Simulation summary

Zr4IrPt in P4/mcc, neutral Ir vacancy, 24-atom cell, from the pure elements by optPBE-vdW (remark: doubtful: it includes the strain energy of another functional's geometry) => defect formation enthalpy ΔHf 3.30 eV